[rMS-RPBEl] tetragonal GdCo9Si2 [I41/amd], substitutional Pd on the Co site (12-fold site), 1 in 18 (remark: doubtful: it includes the strain energy of another functional's geometry): substitution energy = -0.59 eV
[rSCAN] orthorhombic CuSbSF2 [Cmcm] (remark: doubtful: it includes the strain energy of another functional's geometry): formation energy = -1.34 eV per atom
[r2SCAN] tetragonal MnPtNi2 [P4/mmm], neutral interstitial O atom, 32-atom cell, from the pure elements: formation energy = -1.06 eV
[r2SCAN+rVV10] trigonal Zr3Ti3NiSb2 [P31m], neutral Sb-on-Ti antisite defect, 27-atom cell: density of states within about 0.4 eV of the Fermi level = 0.784 states/eV per atom
[r2SCAN+D3(BJ)] rhombohedral potassium lanthanum sulfide [R-3m], (11-20)-oriented surface, 12.7 Å film: surface energy = 0.86 J/m²
[HSE06] trigonal Zr3Mn8Ga [P3m1], neutral vacancy on the Zr sublattice (next to 1 Ga, 12 Mn and 3 Zr), 36-atom cell (remark: doubtful: the cells may be in different spin or electronic states, so their differences needn't come from the stated change): net spin moment of the cell = 55.62 μB, largest spin moment on one atom = 3.399 μB
[HISS] orthorhombic KInS [Cmcm], (001)-oriented surface, 15.0 Å film (remark: doubtful: it includes the strain energy of another functional's geometry): surface energy = 0.20 J/m²
[HSE06] KRhSe2 [P-3m1], (10-10) surface, 9.9 Å film: ionization energy = 4.63 eV
[HSE06] Ba2Sc2Cu2TeSe5 [Amm2] (remark: doubtful: it includes the strain energy of another functional's geometry): energy of mixing from BaScCuTe3 and BaScCuSe3 in the Cmcm structure = 20.57 meV/atom
[BLYP] monoclinic CoPTe [P21/c], (010)-oriented surface, 11.5 Å film: work function = 4.39 eV
[SevenNet-l3i5+D3(BJ) (machine-learned potential)] Cu4Cd2Si2Te3S5 [Pm]: transverse speed of sound in a polycrystal = 1.805 km/s, elastic Debye temperature = 217.6 K
[r2SCAN] orthorhombic AuSn4Sb3 [Pmn21], substitutional Li on the Sn site (site 1 of 3), 1 in 16: substitution energy = -0.81 eV
[PBEsol] rhombohedral IrAlF6 [R-3], substitutional Mn on the Ir site, 1 in 4: substitution energy = -4.53 eV
[r2SCAN+D4+SOC] InGa3Se3S [Pm] (remark: doubtful: it includes the strain energy of another functional's geometry): formation energy = -0.69 eV per atom
[r2SCAN] HfTiMoPd [P4mm], neutral Hf-on-Pd antisite, 32-atom cell: mean outward shift of the defect site's first shell of neighbours = 0.019 Å, largest shift of a host atom = 0.116 Å
[MACE-MPA-0 (machine-learned potential)] monoclinic TaSi2C3 [Cm], substitutional Sc on the Ta site (site 2 of 2), 1 in 6: substitution energy = -1.03 eV
[r2SCAN] hexagonal YScIr [P-62m]: formation energy = -0.83 eV per atom
[rMS-RPBEl] triclinic ordered InP0.5Sb0.5 [P1], substitutional S on the Sb site (site 2 of 2), 1 in 9 (remark: doubtful: it includes the strain energy of another functional's geometry): substitution energy = -0.22 eV
[vdW-DF2] SnGe7 [Pm]: density of states within about 0.4 eV of the Fermi level = 0.074 states/eV per atom
[r2SCAN] monoclinic Ir8Ni3 [C2/m], (001)-oriented surface, 9.3 Å film: density of states within about 0.2 eV of the Fermi level = 1.610 states/eV per atom
[r2SCAN] monoclinic Ta4Mo3 [C2/m], (100)-oriented surface, 10.1 Å film: computed band gap = 0.00 eV
[HSE06+D3(BJ)] Ga2Te3Se2 [C2/m]: formation energy = -0.35 eV per atom
[PET-OMat-S (machine-learned potential)] tetragonal SrNiGe3 [I4mm]: lowest optical phonon at the zone centre (negative if imaginary) = 98.31 cm⁻¹
[r2SCAN] triclinic CsVS3 [P-1], (100)-oriented surface, 10.3 Å film (remark: doubtful): ionization energy = 4.18 eV
[r2SCAN+D4] monoclinic LiZnCl3 [C2/m], 2D form, 1 layer: computed band gap = 5.47 eV
[HISS] tetragonal Mg2Rh4SnGe [P4/mmm], neutral interstitial C atom, 32-atom cell: density of states within about 0.4 eV of the Fermi level = 0.349 states/eV per atom
[PBEsol] tetragonal ordered Ta1.5Nb0.5Mo [P4/mmm], neutral vacancy on the Mo sublattice, 24-atom cell, from the pure elements: formation energy = 3.35 eV
[r2SCAN] orthorhombic Zr3TiFe4H4 [Fmm2] (remark: doubtful): spin polarisation near the Fermi level = 7.79 %, largest spin moment on one atom = 1.724 μB, Poisson's ratio (Hill average) = 0.261, longitudinal speed of sound in a polycrystal = 5.650 km/s, transverse speed of sound in a polycrystal = 3.213 km/s, elastic Debye temperature = 474.2 K
[r2SCAN] orthorhombic CsKAs3 [Fmmm]: volume = 36.4 Å³ per atom
[optB88-vdW] cubic Mn4Ir3PtSn4 [P-43m] (remark: not the ground state; doubtful: it includes the strain energy of another functional's geometry): formation energy = -0.10 eV per atom
[HSE06] rhombohedral CrTiSiN [R3m], (11-20)-oriented surface, 7.2 Å film: largest spin moment on one atom = 3.373 μB
[PET-OMAD-S+D3(BJ) (machine-learned potential)] monoclinic InGaBP3 [Cm]: lowest optical phonon at the zone centre (negative if imaginary) = 78.61 cm⁻¹